Computed values

crystal & case & theory & remark & s-projected atomic spin population (PAW sphere) [electrons] & p component of the local spin magnetization in the PAW sphere [electrons] & local d spin magnetization in the PAW sphere [electrons] \\
\hline
amorphous InGaZnO4 (cooled at 3 K/ps) & In atom (neighbours O at 2.05, 2.07, 2.10 and 2.20 Å; nearest metal Ga at 2.98 Å; 2.12 Å from the defect) at an O vacancy (charge +1; the missing O was bonded to 2 In, 1 Ga and 1 Zn; nearest metals Ga at 1.6 Å, Zn at 2.0 Å, In at 2.1 Å, In at 2.5 Å and Zn at 3.3 Å) & HSE06 on r²SCAN geometries & a learned potential made the glass; this form is never the stable one in HSE06 & 0.017 & 0.028 & 0.013 \\